Relaxed structures from a DFT study of a Si vacancy near the interface of SiO2 on Si0.75Ge0.25(001) strained to Si

They can include metastable forms and reference structures, such as a clean host or a free molecule. Learned potentials proposed many of the starting structures, and made any amorphous part.

A periodic cell (Ge20H6O69Si112, charge -1, net moment 1 μB), relaxed in r2SCAN:
207
Lattice="10.8886 0 0 0 10.8886 0 0.5327 0.1803 30.2467" pbc="T T T"
O 2.824 8.248 0.151
O 8.334 2.76 0.255
Si 4.424 4.169 0.638
Si 1.665 7.153 0.602
Si 3.949 9.368 0.634
Si 1.295 1.347 0.706
Si 7.259 1.614 0.773
Si 7.474 7.438 0.778
Si 9.167 9.166 0.766
Si 9.446 3.833 0.851
Si 2.83 5.47 1.853
Si 2.838 0.1 1.971
Si 8.339 5.584 1.991
Si 0.118 8.268 1.989
Si 5.596 8.262 1.957
Si 8.307 0.021 2.114
Si 5.699 2.831 2.068
Si 0.055 2.66 2.188
Si 4.224 1.468 3.339
Si 1.514 4.13 3.33
Si 4.218 6.837 3.277
Si 7.013 4.215 3.423
Si 9.719 6.872 3.399
Si 1.489 9.631 3.37
Si 6.866 9.612 3.427
Si 9.623 1.344 3.544
Si 2.892 2.831 4.734
Si 2.887 8.24 4.675
Si 8.316 8.257 4.738
Ge 5.525 0.09 4.807
Si 8.33 2.827 4.811
Ge 0.164 5.479 4.783
Ge 5.551 5.519 4.776
Ge 0.147 10.911 4.879
Ge 1.533 1.503 6.207
Ge 6.948 1.477 6.201
Si 4.204 4.149 6.189
Si 9.682 4.139 6.211
Ge 1.558 6.904 6.162
Ge 6.964 6.915 6.185
Si 9.635 9.549 6.217
Si 4.169 9.572 6.163
Si 2.857 0.058 7.556
Si 8.322 0.074 7.575
Si 5.566 2.825 7.577
Si 0.155 2.862 7.637
Si 2.894 5.525 7.589
Si 8.332 5.505 7.565
Si 0.136 8.224 7.566
Si 5.559 8.275 7.566
Si 4.193 1.456 8.894
Si 9.668 1.457 8.945
Si 6.971 4.151 8.931
Si 9.676 6.873 8.937
Si 1.499 9.585 8.922
Si 6.938 9.62 8.925
Si 1.53 4.235 9.019
Si 4.227 6.905 8.961
Ge 5.538 0.097 10.294
Si 2.884 2.799 10.308
Si 8.343 2.835 10.329
Ge 5.609 5.509 10.335
Si 8.316 8.242 10.26
Si 2.884 8.296 10.33
Ge 11.021 10.938 10.329
Ge 11.052 5.64 10.466
Ge 1.605 1.373 11.737
Ge 6.909 1.493 11.704
Si 4.23 4.129 11.704
Si 9.632 9.544 11.659
Si 4.184 9.662 11.727
Si 9.703 4.15 11.757
Ge 7.032 6.884 11.752
Ge 1.537 7.149 11.967
Si 11.069 2.734 13.049
Si 5.546 8.259 13.011
Si 8.207 10.834 12.979
Si 2.903 5.478 13.101
Si 5.565 2.846 13.186
Si 8.473 5.564 13.176
Si 2.744 10.765 13.239
Si 0.812 8.628 14.059
Si 9.624 1.269 14.209
Si 1.562 4.064 14.433
Si 4.262 6.888 14.398
Si 6.886 9.512 14.447
Si 4.189 1.375 14.465
Si 7.054 4.199 14.5
Si 9.845 6.922 14.615
Si 10.819 10.496 15.369
Si 2.606 8.047 15.61
Si 8.363 2.596 15.678
Si 8.223 8.14 15.835
Si 3.06 2.89 15.879
Ge 11.059 5.297 15.925
Ge 5.745 5.704 15.859
Ge 5.529 10.884 15.891
O 1.094 0.499 16.145
Si 10.131 3.38 16.97
Si 3.809 9.55 16.962
Si 7.286 1.099 17.128
Si 4.207 4.509 17.083
Si 9.383 9.677 17.053
Si 1.823 6.455 17.166
Si 0.845 1.676 17.258
O 2.33 2.333 17.291
Ge 6.87 7.146 17.517
O 8.394 10.875 17.625
O 3.035 5.487 17.711
H 2.975 10.465 17.787
O 5.048 3.891 18.34
H 9.78 3.641 18.389
O 10.039 8.933 18.376
O 6.85 1.952 18.457
O 1.144 7.151 18.484
Si 5.212 8.526 18.516
O 0.395 0.992 18.668
Si 6.37 3.358 19.088
O 7.59 4.438 19.112
O 9.591 6.388 19.146
Si 10.646 7.636 19.144
Si 8.011 6.004 19.346
O 5.779 9.857 19.338
O 4.644 7.53 19.71
Si 10.995 1.155 20.244
O 9.405 1.143 20.638
O 5.919 3.088 20.607
O 0.763 2.545 20.733
O 11.008 8.103 20.658
O 7.765 6.305 20.947
Si 5.627 10.392 20.86
O 4.667 0.79 21.021
O 0.755 10.73 20.958
O 3.317 3.003 21.194
Si 4.533 7.665 21.319
Si 4.759 2.349 21.445
O 7.083 10.834 21.384
O 1.595 4.943 21.582
Si 10.954 9.412 21.602
Si 8.61 0.254 21.75
Si 1.808 3.318 21.687
O 3.016 7.275 21.735
O 4.955 9.184 21.726
O 9.389 9.732 21.891
O 5.504 6.652 22.118
Si 7.005 6.118 22.367
Si 2.312 6.051 22.521
O 6.992 4.567 22.858
O 5.223 2.537 22.991
O 0.814 9.127 23.002
O 8.646 1.023 23.17
O 1.51 2.769 23.181
O 3.462 5.24 23.325
O 1.302 6.638 23.637
O 7.654 6.99 23.579
Si 6.207 3.522 23.822
H 1.935 3.187 23.936
Si 0.648 8.02 24.161
O 9.988 7.74 24.434
Si 8.098 1.243 24.666
O 7.209 2.595 24.686
O 5.338 4.386 24.882
Si 3.921 5.149 24.86
Si 8.55 7.236 24.904
O 7.221 10.831 25.124
O 2.752 4.257 25.55
O 4.065 6.618 25.512
O 1.322 8.544 25.519
O 9.371 1.481 25.644
O 8.698 5.837 25.726
O 7.952 8.391 25.884
O 5.442 8.884 25.938
H 2.764 10.572 25.989
Si 6.896 9.598 26.136
O 0.773 2.738 26.376
Si 4.552 7.699 26.62
Si 2.112 9.422 26.625
Si 10.161 2.265 26.813
Si 2.046 3.615 26.85
O 9.348 3.63 27.17
Si 8.971 5.214 27.198
O 3.248 8.425 27.257
O 3.128 2.663 27.579
O 5.3 4.197 27.644
O 6.941 10.237 27.635
O 5.416 6.873 27.726
O 1.081 9.973 27.749
O 1.643 4.823 27.835
O 10.196 6.053 27.885
O 10.331 1.203 28.033
O 5.384 1.492 27.971
O 7.617 5.396 28.057
Si 4.582 2.867 28.253
Si 6.032 5.492 28.318
Si 6.173 0.28 28.719
Si 0.581 5.583 28.786
Si 11.034 10.817 28.769
O 9.94 9.815 29.43
O 1.371 6.795 29.514
O 5.124 10.237 29.532
H 7.73 7.378 29.588
O 7.235 0.987 29.706
O 4.449 3.17 29.839
O 10.901 4.52 29.849
O 5.767 5.428 29.922
O 1.007 0.446 30.029
H 2.366 2.517 30.017

A periodic cell (Ge20H6O69Si112, charge -1, net moment 1 μB), relaxed in r2SCAN:
207
Lattice="10.8886 0 0 0 10.8886 0 0.5327 0.1803 30.2467" pbc="T T T"
O 2.829 8.27 0.126
O 8.334 2.783 0.236
Si 4.421 4.156 0.638
Si 1.673 7.176 0.582
Si 3.954 9.387 0.609
Si 1.297 1.348 0.683
Si 7.272 1.627 0.756
Si 9.44 3.85 0.85
Si 7.469 7.449 0.758
Si 9.171 9.158 0.751
Si 2.826 5.48 1.821
Si 2.848 0.118 1.944
Si 5.595 8.28 1.93
Si 8.332 5.6 1.97
Si 0.123 8.271 1.966
Si 8.32 0.033 2.081
Si 5.706 2.83 2.052
Si 0.061 2.673 2.16
Si 4.215 6.85 3.238
Si 4.229 1.478 3.311
Si 1.51 4.15 3.297
Si 1.492 9.637 3.325
Si 7.013 4.229 3.389
Si 9.717 6.884 3.371
Si 6.868 9.637 3.389
Si 9.629 1.356 3.509
Si 2.889 8.255 4.636
Si 2.894 2.848 4.684
Ge 5.552 5.535 4.725
Si 8.318 8.283 4.691
Ge 5.527 0.108 4.774
Si 8.332 2.844 4.766
Ge 0.161 5.495 4.75
Ge 0.149 10.908 4.82
Ge 1.538 1.49 6.123
Si 4.208 4.168 6.13
Ge 1.554 6.927 6.12
Ge 6.958 6.946 6.116
Si 4.168 9.591 6.121
Ge 6.943 1.507 6.157
Si 9.676 4.154 6.166
Si 9.632 9.577 6.171
Si 2.863 0.089 7.507
Si 8.31 0.102 7.52
Si 0.151 2.819 7.529
Si 5.563 2.859 7.53
Si 2.903 5.539 7.519
Si 8.322 5.552 7.488
Si 0.14 8.267 7.515
Si 5.557 8.293 7.506
Si 4.203 1.478 8.854
Si 9.652 1.482 8.884
Si 1.549 4.156 8.859
Si 6.949 4.226 8.857
Si 4.222 6.935 8.895
Si 9.671 6.91 8.854
Si 1.502 9.634 8.879
Si 6.933 9.639 8.862
Ge 5.545 0.118 10.246
Si 8.334 2.92 10.212
Ge 11.067 5.53 10.202
Si 8.302 8.278 10.195
Ge 10.99 0.077 10.277
Si 2.904 2.833 10.264
Ge 5.592 5.567 10.295
Si 2.876 8.308 10.262
Ge 6.913 1.601 11.58
Si 9.667 4.267 11.621
Si 9.625 9.549 11.634
Ge 1.536 1.466 11.668
Si 4.209 4.203 11.689
Ge 7.039 6.923 11.71
Ge 1.489 6.951 11.667
Si 4.219 9.639 11.683
Si 8.264 0.153 12.836
Si 11.06 2.948 12.948
Si 10.723 7.986 13.048
Si 5.627 8.319 13.047
Si 5.606 2.946 13.09
Si 2.912 5.603 13.08
Si 8.624 5.771 13.105
Si 2.805 10.896 13.091
Si 9.676 1.497 14.108
Si 4.126 1.544 14.343
Si 1.364 9.354 14.293
Si 6.945 9.794 14.32
Si 1.413 4.346 14.41
Si 7.148 4.317 14.364
Si 4.304 6.987 14.461
Si 10.688 10.695 15.336
Si 8.355 2.703 15.61
Ge 5.447 0.167 15.756
Si 2.909 2.997 15.755
Ge 5.87 5.73 15.828
Si 2.748 8.138 15.845
Si 8.713 9.585 15.882
Ge 10.937 5.559 16.096
O 0.339 0.344 16.794
Si 9.311 7.513 16.781
Si 7.258 1.092 16.967
O 2.175 2.187 17.005
Si 10.038 3.532 16.984
Si 4.315 4.439 16.982
Si 4.112 9.564 17.076
O 8.188 10.616 17.129
Si 1.922 6.402 17.343
Si 0.652 1.798 17.425
O 3.195 5.429 17.677
Ge 7.172 6.888 17.681
H 3.308 10.419 18.003
O 10.108 8.082 18.146
O 5.178 3.695 18.157
O 6.957 1.76 18.441
H 9.527 3.711 18.352
Si 5.546 8.461 18.588
O 1.354 6.762 18.844
O 0.532 1.554 19.013
Si 6.36 3.12 19.094
Si 10.749 7.163 19.32
O 7.574 4.153 19.403
O 9.742 5.886 19.489
O 6.032 9.748 19.513
Si 8.105 5.683 19.576
O 4.768 7.469 19.672
Si 10.89 1.196 20.469
O 5.689 2.838 20.521
O 9.268 1.064 20.669
O 10.927 7.981 20.7
O 0.612 10.629 20.887
Si 5.626 10.267 20.997
O 4.541 0.572 21.083
O 7.851 6.157 21.121
O 3.134 2.759 21.292
Si 4.557 7.519 21.28
O 0.497 2.404 21.399
Si 4.606 2.143 21.475
O 3.026 7.112 21.631
Si 10.842 9.325 21.583
O 6.97 10.853 21.669
Si 8.547 0.183 21.834
O 1.552 4.811 21.766
O 4.958 9.012 21.786
O 9.269 9.621 21.861
Si 1.745 3.198 22.017
O 5.495 6.483 22.082
Si 6.974 5.975 22.458
Si 2.331 5.985 22.56
O 6.935 4.414 22.897
O 5.153 2.398 22.986
O 0.714 9.104 22.992
O 8.784 0.927 23.249
O 3.502 5.213 23.369
O 1.711 2.765 23.567
O 1.373 6.668 23.664
O 7.535 6.869 23.695
Si 6.143 3.358 23.836
H 2.13 3.309 24.241
Si 0.6 7.995 24.156
O 9.947 7.618 24.378
Si 8.152 1.163 24.707
O 7.168 2.443 24.678
O 5.293 4.213 24.921
Si 3.958 5.107 24.901
Si 8.53 7.14 24.942
O 7.315 10.724 25.146
O 4.193 6.574 25.516
O 1.215 8.554 25.53
O 2.733 4.32 25.617
O 9.384 1.482 25.707
O 8.714 5.741 25.75
H 2.759 10.522 25.934
O 7.979 8.294 25.954
O 5.475 8.87 25.979
Si 6.949 9.532 26.181
O 0.772 2.767 26.461
Si 4.579 7.68 26.634
Si 2.094 9.396 26.598
Si 10.17 2.259 26.88
Si 2.061 3.624 26.91
Si 8.984 5.183 27.242
O 3.225 8.372 27.196
O 9.329 3.596 27.267
O 3.171 2.654 27.564
O 5.334 4.209 27.659
O 6.988 10.211 27.66
O 5.416 6.885 27.782
O 1.121 9.976 27.758
O 5.433 1.499 27.944
O 1.704 4.82 27.923
O 10.23 6.036 27.867
O 10.351 1.186 28.082
O 7.639 5.424 28.099
Si 4.621 2.865 28.244
Si 6.051 5.503 28.351
Si 6.199 0.28 28.707
Si 0.6 5.603 28.801
Si 11.057 10.788 28.784
O 9.955 9.773 29.409
O 1.363 6.845 29.497
O 5.124 10.256 29.504
H 7.727 7.405 29.565
O 7.252 0.99 29.696
O 4.462 3.157 29.831
H 2.34 2.489 29.946
O 10.907 4.558 29.87
O 5.783 5.423 29.95
O 1.008 0.397 30.067

A periodic cell (Ge20H6O69Si112, charge -1, net moment 1 μB), relaxed in r2SCAN:
207
Lattice="10.8886 0 0 0 10.8886 0 0.5327 0.1803 30.2467" pbc="T T T"
O 2.825 8.2 0.146
O 8.34 2.715 0.247
Si 4.417 4.121 0.639
Si 1.666 7.104 0.592
Si 3.946 9.322 0.629
Si 1.294 1.289 0.71
Si 9.157 9.111 0.748
Si 7.261 1.571 0.762
Si 9.455 3.786 0.838
Si 7.469 7.385 0.763
Si 2.825 5.42 1.844
Si 5.594 8.21 1.943
Si 2.837 0.044 1.97
Si 8.342 5.534 1.974
Si 0.109 8.207 1.965
Si 5.698 2.777 2.055
Si 8.303 10.857 2.094
Si 0.06 2.615 2.179
Si 4.23 1.409 3.327
Si 1.518 4.076 3.322
Si 4.219 6.78 3.258
Si 1.482 9.555 3.343
Si 7.02 4.16 3.398
Si 9.72 6.817 3.389
Si 6.866 9.559 3.412
Si 9.626 1.284 3.52
Si 2.896 2.767 4.717
Ge 5.555 5.456 4.743
Si 2.884 8.175 4.653
Si 8.312 8.202 4.721
Ge 5.526 0.033 4.797
Si 8.33 2.766 4.782
Ge 0.166 5.417 4.771
Ge 0.138 10.825 4.839
Ge 1.536 1.395 6.148
Ge 1.568 6.837 6.146
Si 4.163 9.507 6.138
Ge 6.949 1.428 6.183
Si 4.222 4.084 6.159
Si 9.683 4.065 6.186
Ge 6.959 6.851 6.152
Si 9.624 9.496 6.204
Si 8.321 5.438 7.525
Si 0.132 8.159 7.531
Si 5.547 8.207 7.529
Si 2.86 10.88 7.536
Si 0.151 2.723 7.559
Si 5.573 2.771 7.569
Si 2.921 5.45 7.557
Si 8.31 10.918 7.564
Si 4.203 1.387 8.88
Si 1.563 4.051 8.879
Si 6.976 4.103 8.925
Si 4.249 6.837 8.947
Si 9.668 6.799 8.88
Si 1.492 9.517 8.888
Si 6.907 9.565 8.882
Si 9.659 1.401 8.95
Ge 11.054 5.387 10.223
Si 8.281 8.19 10.18
Si 2.916 2.735 10.298
Si 8.337 2.801 10.342
Si 2.854 8.197 10.281
Ge 5.531 10.929 10.297
Ge 11.008 10.855 10.302
Ge 5.644 5.466 10.355
Si 9.584 9.459 11.62
Ge 1.548 1.352 11.689
Ge 6.915 1.447 11.72
Si 4.253 4.086 11.72
Si 9.724 4.144 11.742
Ge 1.488 6.793 11.667
Si 4.166 9.554 11.692
Ge 7.106 6.856 11.768
Si 10.629 7.818 12.948
Si 11.063 2.717 13.049
Si 5.58 8.23 12.997
Si 8.233 10.82 12.985
Si 2.886 5.425 13.074
Si 2.778 10.803 13.146
Si 5.642 2.876 13.191
Si 8.82 5.806 13.212
Si 9.602 1.304 14.25
Si 1.196 9.245 14.255
Si 1.498 4.088 14.444
Si 4.25 6.894 14.356
Si 6.9 9.51 14.439
Si 4.192 1.422 14.506
Si 7.199 4.336 14.482
Si 2.711 8.124 15.649
Si 10.836 10.701 15.569
Si 8.399 2.692 15.712
Ge 10.835 5.452 15.703
Ge 5.771 5.756 15.831
Si 8.272 8.194 15.84
Si 3.028 2.954 15.921
Ge 5.556 10.909 15.899
O 1.086 0.776 16.268
Si 10.156 3.569 17.002
Si 4.18 4.607 17.049
Si 1.7 6.507 17.031
Si 3.881 9.595 17.035
Si 7.271 1.196 17.129
Si 9.35 9.773 17.114
Si 0.848 1.91 17.408
O 2.364 2.511 17.409
Ge 6.88 7.219 17.506
O 2.955 5.58 17.575
O 8.351 10.97 17.679
H 2.985 10.525 17.775
O 6.736 2.045 18.421
H 9.713 3.878 18.382
O 4.969 4.037 18.363
O 1.046 7.196 18.368
O 9.958 9.007 18.446
Si 5.252 8.559 18.586
O 0.388 1.135 18.761
Si 6.281 3.444 19.085
O 7.524 4.494 19.128
Si 10.603 7.679 19.129
O 9.55 6.435 19.173
Si 7.968 6.055 19.352
O 5.843 9.864 19.425
O 4.669 7.551 19.763
Si 10.942 1.205 20.33
O 5.829 3.141 20.598
O 11.051 8.121 20.631
O 9.346 1.147 20.683
O 0.662 2.588 20.882
Si 5.614 10.413 20.93
O 4.643 0.808 21.027
O 7.721 6.347 20.956
O 0.714 10.763 20.996
O 3.246 2.983 21.241
Si 4.527 7.686 21.37
Si 4.709 2.366 21.455
O 7.04 10.869 21.517
O 1.571 4.966 21.633
Si 10.936 9.411 21.594
Si 8.594 0.231 21.799
Si 1.762 3.344 21.778
O 3.009 7.285 21.764
O 4.917 9.211 21.782
O 9.355 9.692 21.855
O 5.494 6.684 22.188
Si 6.996 6.131 22.387
Si 2.312 6.065 22.56
O 6.985 4.572 22.857
O 5.205 2.548 22.992
O 0.78 9.123 23
O 8.718 0.957 23.236
O 1.499 2.824 23.287
O 3.466 5.238 23.343
O 7.679 6.982 23.593
O 1.321 6.656 23.689
Si 6.209 3.516 23.817
H 1.965 3.231 24.024
Si 0.651 8.04 24.182
O 10.002 7.74 24.489
Si 8.094 1.212 24.693
O 7.216 2.572 24.657
O 5.351 4.375 24.893
Si 3.925 5.123 24.876
Si 8.56 7.222 24.927
O 7.191 10.81 25.135
O 2.762 4.207 25.547
O 4.045 6.583 25.548
O 1.345 8.603 25.513
O 9.334 1.446 25.71
O 8.701 5.816 25.739
O 7.945 8.371 25.902
O 5.431 8.847 25.944
Si 6.88 9.57 26.142
H 2.814 10.591 26.058
O 0.761 2.701 26.383
Si 4.541 7.672 26.641
Si 2.134 9.435 26.65
Si 10.154 2.24 26.847
Si 2.037 3.577 26.845
O 9.35 3.612 27.195
Si 8.963 5.192 27.211
O 3.244 8.408 27.278
O 3.112 2.628 27.585
O 5.28 4.169 27.649
O 6.928 10.202 27.641
O 5.405 6.848 27.75
O 1.63 4.801 27.808
O 1.089 9.968 27.768
O 10.18 6.033 27.908
O 5.372 1.461 27.966
O 10.338 1.192 28.077
O 7.602 5.363 28.058
Si 4.569 2.833 28.253
Si 6.019 5.459 28.326
Si 6.16 0.25 28.717
Si 0.578 5.548 28.779
Si 11.024 10.784 28.789
O 9.923 9.764 29.413
O 1.378 6.753 29.501
O 5.111 10.209 29.532
H 7.723 7.327 29.574
O 7.229 0.956 29.694
O 4.434 3.128 29.84
O 10.917 4.47 29.84
O 5.762 5.383 29.93
H 2.359 2.429 29.987
O 0.972 0.376 30.08

A periodic cell (Ge20H6O69Si112, charge -1, net moment 1 μB), relaxed in r2SCAN:
207
Lattice="10.8886 0 0 0 10.8886 0 0.5327 0.1803 30.2467" pbc="T T T"
O 2.809 8.187 0.154
O 8.327 2.697 0.25
Si 4.403 4.112 0.633
Si 1.652 7.089 0.601
Si 3.934 9.308 0.631
Si 1.278 1.284 0.714
Si 9.139 9.1 0.746
Si 7.245 1.557 0.77
Si 9.44 3.77 0.839
Si 7.449 7.372 0.761
Si 2.81 5.404 1.85
Si 5.577 8.194 1.949
Si 2.821 0.031 1.969
Si 8.319 5.517 1.968
Si 0.086 8.188 1.971
Si 5.677 2.763 2.055
Si 8.284 10.839 2.101
Si 0.042 2.601 2.187
Si 4.21 1.394 3.332
Si 1.5 4.06 3.33
Si 4.199 6.765 3.266
Si 1.464 9.54 3.341
Si 7 4.143 3.399
Si 9.691 6.792 3.392
Si 6.847 9.54 3.42
Si 9.609 1.265 3.526
Si 2.873 2.747 4.726
Ge 5.532 5.435 4.747
Si 2.855 8.157 4.658
Si 8.286 8.174 4.73
Si 8.307 2.745 4.785
Ge 0.134 5.393 4.778
Ge 0.122 10.803 4.844
Ge 5.501 10.898 4.803
Ge 1.529 6.819 6.147
Si 4.129 9.489 6.146
Ge 1.515 1.372 6.162
Ge 6.93 1.403 6.186
Si 9.66 4.029 6.2
Si 4.196 4.07 6.167
Ge 6.922 6.83 6.167
Si 9.612 9.462 6.204
Si 8.294 5.412 7.525
Si 5.496 8.183 7.544
Si 5.54 2.739 7.567
Si 11.014 2.683 7.585
Si 2.873 5.432 7.555
Si 11.001 8.14 7.557
Si 2.831 10.855 7.56
Si 8.298 10.88 7.552
Si 4.175 1.366 8.899
Si 1.544 4.021 8.894
Si 6.947 4.068 8.908
Si 9.637 6.768 8.89
Si 1.47 9.496 8.935
Si 6.876 9.551 8.864
Si 9.655 1.316 8.97
Si 4.157 6.834 8.963
Ge 11.037 5.363 10.236
Si 8.229 8.166 10.162
Si 2.866 2.683 10.33
Si 8.312 2.728 10.293
Ge 5.55 5.42 10.287
Ge 5.506 10.896 10.298
Si 2.813 8.21 10.38
Ge 11 10.796 10.401
Ge 6.895 1.424 11.701
Si 9.698 4.035 11.681
Si 4.219 4.06 11.709
Ge 6.951 6.829 11.664
Si 9.525 9.361 11.673
Ge 1.585 1.275 11.811
Ge 1.405 6.783 11.751
Si 4.148 9.611 11.777
Si 8.615 5.686 12.966
Si 10.336 7.533 12.978
Si 5.567 8.233 13.029
Si 8.212 10.81 12.976
Si 11.06 2.694 13.092
Si 2.888 5.427 13.068
Si 5.668 2.9 13.169
Si 2.836 10.786 13.363
Si 9.593 1.254 14.265
Si 4.162 6.945 14.373
Si 4.275 1.474 14.504
Si 1.55 4.092 14.451
Si 7.176 4.351 14.464
Si 6.946 9.506 14.463
Si 10.834 8.224 15.133
Si 2.544 8.19 15.623
Si 10.729 10.593 15.647
Si 8.39 2.688 15.708
Ge 5.763 5.811 15.824
Si 3.101 2.992 15.947
Ge 11.125 5.476 15.897
Si 8.441 8.345 15.921
Ge 5.585 10.913 15.907
O 1.105 0.621 16.203
Si 10.179 3.534 16.962
Si 3.861 9.586 16.985
Si 4.235 4.662 17.135
Si 7.245 1.227 17.197
Si 1.872 6.588 17.212
Si 0.876 1.803 17.315
Si 9.311 9.924 17.338
O 2.381 2.421 17.355
Ge 6.997 7.211 17.473
O 3.093 5.657 17.785
H 3.062 10.509 17.839
O 8.296 0.186 17.917
O 6.686 2.1 18.449
H 9.787 3.791 18.37
O 5.04 4.128 18.444
O 1.124 7.318 18.481
Si 5.304 8.568 18.514
O 9.95 9.072 18.61
O 0.398 1.102 18.708
Si 6.337 3.501 19.148
O 7.618 4.505 19.162
O 9.631 6.462 19.213
Si 10.651 7.738 19.232
O 5.82 9.912 19.341
Si 8.049 6.07 19.379
O 4.776 7.547 19.71
Si 10.998 1.223 20.289
O 9.411 1.196 20.681
O 5.903 3.193 20.663
O 11.077 8.143 20.749
O 0.75 2.614 20.781
Si 5.65 10.44 20.862
O 4.701 0.847 21.016
O 7.781 6.358 20.979
O 0.769 10.794 20.989
O 3.309 3.021 21.245
Si 4.588 7.699 21.312
O 7.101 10.863 21.406
Si 4.765 2.396 21.478
O 1.615 4.999 21.577
Si 1.806 3.377 21.726
O 3.064 7.303 21.692
O 4.966 9.23 21.715
Si 10.986 9.477 21.658
Si 8.621 0.292 21.78
O 9.413 9.778 21.926
O 5.532 6.701 22.161
Si 7.028 6.149 22.399
Si 2.348 6.104 22.505
O 7.008 4.598 22.896
O 5.237 2.557 23.024
O 0.83 9.216 23.071
O 8.635 1.056 23.202
O 1.486 2.856 23.223
O 3.478 5.276 23.323
O 1.35 6.71 23.618
O 7.691 7.016 23.604
Si 6.218 3.548 23.854
H 1.928 3.262 23.976
Si 0.681 8.062 24.188
O 10.03 7.74 24.466
Si 8.077 1.247 24.695
O 7.207 2.614 24.73
O 5.336 4.413 24.902
Si 3.909 5.155 24.865
Si 8.586 7.245 24.929
O 7.193 10.83 25.131
O 2.739 4.237 25.525
O 4.023 6.611 25.546
O 1.359 8.549 25.556
O 9.348 1.447 25.681
O 8.712 5.838 25.742
O 7.985 8.405 25.9
O 5.458 8.839 25.934
H 2.786 10.587 26.044
Si 6.896 9.583 26.137
O 0.764 2.699 26.363
Si 4.554 7.681 26.642
Si 2.138 9.427 26.667
Si 10.158 2.237 26.829
Si 2.035 3.583 26.825
O 9.354 3.61 27.176
Si 8.967 5.191 27.206
O 3.278 8.435 27.299
O 3.119 2.631 27.55
O 5.293 4.155 27.644
O 6.928 10.206 27.639
O 5.413 6.836 27.738
O 1.625 4.786 27.811
O 1.092 9.958 27.784
O 10.182 6.026 27.911
O 5.357 1.447 27.971
O 10.336 1.183 28.055
O 7.606 5.353 28.056
Si 4.564 2.827 28.243
Si 6.022 5.448 28.322
Si 6.149 0.238 28.721
Si 0.574 5.532 28.784
Si 11.012 10.78 28.788
O 9.908 9.761 29.411
O 1.374 6.736 29.507
O 5.107 10.187 29.532
H 7.698 7.32 29.572
O 7.215 0.945 29.7
O 4.412 3.128 29.828
O 10.905 4.454 29.841
O 5.755 5.372 29.926
H 2.346 2.422 29.989
O 0.948 0.379 30.083
